| Formula | Symmetry | Case | Functional | Remark | Result | lab value |
|---|---|---|---|---|---|---|
| Ba2IrCu | R3m | -0.75% biaxial strain in the (0001) plane | r²SCAN | - | cell volume per atom 34.9 Å³/atom | - |
| ZnAlBiTe | R3m | on the lattice of ZnAlSbTe | LC-ωPBE | - | computed minimum vertical band gap 5.512 eV | - |
| SbFeO3 | Pm | - | BLYP | not the ground state; doubtful: it includes the strain energy of another functional's geometry | formation energy from the elements -1.21 eV per atom | - |
| Fe2CoPd2Ni | P4mm | - | EAM (force field) | - | C44 94.68 GPa; Poisson's ratio from the Hill-averaged bulk and shear moduli 0.353; polycrystalline P-wave velocity 4.997 km s⁻¹; isotropic aggregate VS 2.380 km s⁻¹; θD from the mean sound velocity 342.5 K | - |
| C2Cl4S2 | P21/c | - | rVV10 | - | formation energy from the elements -0.08 eV per atom | - |
| L12 FePd3 | Pm-3m | +3% biaxial strain in the (110) plane | MEAM (force field) | - | strain energy 18.41 meV atom⁻¹; mean in-plane stress (negative in compression) 6.761 GPa | - |
| NbRuNiCu | Pmmm | - | r²SCAN | without LO-TO splitting | highest Γ-point phonon frequency 256 1/cm | - |
| SrGeV2O8 | P-3 | - | rSCAN | doubtful: it includes the strain energy of another functional's geometry | formation energy from the elements -2.59 eV per atom | - |
| ordered Hf0.5Zr0.5PtGa2 | Amm2 | - | HSE | - | lowest optical phonon frequency at Γ (imaginary shown as negative) 80.35 1/cm | - |
| ZrMo2SiC4 | P3m1 | - | TM | - | N(E) within ~0.2 eV of EF 0.325 states/eV per atom | - |
| TaPt | P4/nmm | - | WC | doubtful: it includes the strain energy of another functional's geometry | formation energy from the elements -0.62 eV per atom | - |
| TeSe2 | C2/m | - | r2SCAN+D3(BJ) | - | cell volume per atom 28.2 Å³/atom | - |
| MgGeO3 | P21/m | - | rev-vdW-DF2 | - | theoretical density 3.931 g/cc; mean nearest-neighbour distance 1.807 Å; unit-cell parameter a 5.581 Å; b-axis lattice constant 3.004 Å; unit-cell edge length c 7.389 Å; interaxial angle β in the conventional cell 98.73 degrees | MgGeO3 (ilmenite, R-3): density = 4.97 g/cm³ |
| HfIr2Cu | I4/mmm | - | r²SCAN | - | resistivity ρ at 300 K 26.3 μΩ-cm | - |
| CuAg | P-6m2 | - | optB88-vdW | without LO-TO splitting | highest Γ-point phonon frequency 216 1/cm | - |
| SrHg2Mg2 | I4/mmm | - | MS-PBEl | - | computed energy gap 0.00 eV | - |
| Zr3N4 | C2/m | - | PBEsol on HSE06 bands + spin-orbit coupling | - | spherically averaged electron mobility μn (300 K) 80.59 cm²/Vs; hole mobility μh at room temperature (averaged over directions) 86.07 cm²/Vs | - |
| LaLuCu2O2Te2 | P4mm | - | MACE-MPA-0 (machine-learned potential) | - | cell volume per atom 19.6 Å³/atom | - |
| MgSc2O | R-3m | - | MACE-MPA-0 (machine-learned potential) | without LO-TO splitting | highest Γ-point phonon frequency 355 1/cm | - |
| In4BAs2PSb2 | Cm | - | PET-MAD-S 1.6+D3(BJ) (machine-learned potential) | - | Hill shear modulus 30.85 GPa; Hill-averaged Young's modulus 79.27 GPa; largest normal-mode wavenumber at the simulation cell's Brillouin-zone center 583.6 1/cm; enthalpy of mixing ΔH_mix from the Cm end members In4BAs3Sb2 and In4BP3Sb2 2.115 meV atom⁻¹; Poisson's ratio from the Hill-averaged bulk and shear moduli 0.285; estimated Vickers hardness (empirical correlation) 4.658 GPa | - |
| BAsO4 | F-43m | on the lattice of BNbO4 | GGA-PBEsol | doubtful: two programs disagree under PBEsol | lowest optical phonon frequency at Γ (imaginary shown as negative) -83.99 1/cm | - |
| LiRuF6 | P312 | +2.4% biaxial strain in the (0001) plane | MS2 | - | magnetization M 0.38 μB/atom | - |
| TlHBr | Immm | - | GGA-PBEsol | doubtful | unit-cell edge length c 16.75 Å | - |
| CsInS2 | I-4m2 | - | SG4 | without LO-TO splitting | highest Γ-point phonon frequency 285 1/cm | - |
| Ba3Sc4O9 | R-3m | - | GGA-PBEsol | - | incompressibility 130 GPa | - |
| Ba8Ni3Pt | R-3m | - | HISS | - | computed energy gap 0.00 eV | - |
| ordered AlTe0.5Se0.25S0.25 | R3m | - | r2SCAN+D3(BJ) | - | formation energy from the elements -0.62 eV per atom | - |
| Hf3C2 | R3m | - | r²SCAN | - | N(E) within ~0.2 eV of EF 0.527 states/eV per atom; Drude plasma energy ħω_p averaged over directions 2.868 eV; intraband plasma energy for polarisation parallel to the basal plane 3.139 eV; c-axis unscreened plasma energy 2.227 eV; orientation-averaged ρλ product 21.04 10⁻¹⁶ Ω m²; basal-plane ρλ 19.77 10⁻¹⁶ Ω m² | - |
| CuIn2PSe2 | I-4m2 | - | GGA-PBEsol | without LO-TO splitting | highest Γ-point phonon frequency 310 1/cm | - |
| Ti3Os | Immm | - | GGA-PBEsol | - | lowest optical phonon frequency at Γ (imaginary shown as negative) 152.4 1/cm | - |
| ordered Cd0.4Zn0.6S0.6Se0.4 | Imm2 | - | r²SCAN | - | unit-cell parameter a 3.997 Å; b-axis lattice constant 4.016 Å; unit-cell edge length c 28.71 Å; theoretical density 4.866 g/cc; mean nearest-neighbour distance 2.423 Å; shortest S nearest-neighbour distance 2.363 Å | - |
| BaSrSeSO8 | P3m1 | +1% biaxial strain in the (10-10) plane | HSE06+BSE | - | binding energy of the first direct exciton 2.281 eV; refractive index n at 589 nm with electron-hole interaction 1.660 | - |